DFT results

With DFT (r2SCAN), we obtain for Ag migration by the interstitial mechanism in Hf (P63/mmc) (remark: this method missed its lab check) an energy of the highest transition state relative to the substitutional impurity of 3.26 eV.

With DFT (r2SCAN), we obtain for interstitial Cr diffusion in Ti (P6$_{3}$/mmc) (remark: this method missed its lab check; a lower path may be missing) an energy of the highest transition state relative to the substitutional impurity of 1.81 eV.